DFT results

Formula & Symmetry & Theory & Resistivity at 300 K of a square wire 8 nm wide in r2SCAN, with any correction for spin-orbit coupling [μΩ cm] & Drude lifetime of the electrons at 300 K in r2SCAN, with any correction for spin-orbit coupling [fs] & Phonon-limited resistivity at 77 K by Ziman's formula [μΩ cm] & Plasma energy in r2SCAN, with any correction for spin-orbit coupling [eV] & Rise of the phonon-limited resistivity with temperature at 300 K in r2SCAN, with any correction for spin-orbit coupling [% per K] & Ratio of the highest to the lowest resistivity by direction in r2SCAN, with any correction for spin-orbit coupling \\
\hline
Ti2NbB6 & C2/m, #12 & r²SCAN & 18.5 & 23.7 & 0.24 & 5.76 & 0.519 & 1.19 \\